Calculated properties

Calculations on strontium nickel copper phosphide (Sr2NiCuP2) in P-6m2, #187 with PET-OMat-S (machine-learned potential) yield a formation energy from the elements of -0.84 eV per atom.
Calculations on Bi2OS2 in Cmc2_1, #36 with DFT-r2SCAN yield a formation energy from the elements of -0.72 eV per atom.
With AM05, we obtain for Cd3S2Se in Fdd2, #43 (remark: doubtful: it includes the strain energy of another functional's geometry) a formation energy from the elements of -0.57 eV per atom.
Measurements on Ga2O3 (C2/m) find a formation enthalpy of -1079 kJ/mol. Calculations on alpha-gallium(III) oxide with DFT-r2SCAN yield a formation energy from the elements of -2.10 eV per atom.